Calculated properties

Within HISS, a Cl₆ReTl₂(111) slab (Fm3̄m, #225) (film thickness 11.2 Å) (remark: not the ground state) is found to have an electron affinity of 3.9 eV.
Within GGA-PBEsol, Cr₅Fe₃Mn₃Si₅ (R3m, #160) (remark: doubtful) is found to have a bulk modulus of 202 GPa.
Ba₃O₉Sc₄ (R3̄m, #166) was studied in GGA-PBEsol, where its volume equals 14 Å³/atom.
Within HSE12, a Cl-on-F substitution (Cl(F)) (next to 2 Li and 2 Mn) in F₅Li₂Mn (P1̄, #2) (1/20 substitution) is found to have a calculated widest gap near the Fermi level of 4.464 eV, a calculated gap between filled and empty levels of 4.464 eV, a net spin moment of the cell of 0.000 μB and a largest spin moment on one atom of 3.448 μB.
Within vdW-DF3-opt1, Al₅In₃ (Amm2, #38) (remark: doubtful: it includes the strain energy of another functional's geometry) is found to have an energy of formation of 0.2 eV/atom.
A neutral native Te interstitial (Teᵢ) in Pb₂SeTe (Pmm2, #25) (32-site supercell) was studied in GGA-PBEsol, where its calculated gap between filled and empty levels equals 0.000 eV.
Within r²SCAN, AcCs₄Te₈Y₃ (C2/m, #12) is found to have a density of 5.119 g/cm³, a mean distance to the nearest neighbour of 3.318 Å, a lattice constant a of 36.60 Å, a lattice constant b of 4.630 Å, a lattice constant c of 8.028 Å and a β of the conventional cell of 102.6 °.
Within GGA-PBEsol, a Hf₆PtSe₂(101̄0) slab (P6̄2m, #189) (film thickness 12.8 Å) is found to have a surface energy of 1.4 J/m2.
AuGaMg₂Sr (I4mm, #107) was studied in TM, where its density of states within about 0.2 eV of the Fermi level equals 0.642 states/eV per atom.
A neutral vacancy on the Zr sublattice (V(Zr)) in Ga₃Mg₃Zr₂ (Pmmm, #47) (32-site supercell) was studied in r²SCAN, where its mean outward shift of the defect site's first shell of neighbours equals -0.057 Å and its largest shift of a host atom equals 0.332 Å.
Within r²SCAN, an AuY₂Zn(110) slab (Fm3̄m, #225) (film thickness 10.0 Å) is found to have a surface energy of 1.1 J/m2.
Within r2SCAN+SOC, TaTi7N4 (C2/m) (far pair) is found to have a density of states within about 0.4 eV of the Fermi level of 0.458 states/eV per atom.